First-principles data

Task: estimate the r²SCAN result for a TaNi2/InGaP2(110) Schottky contact.
Answer: specific interfacial energy 0.77 J m⁻²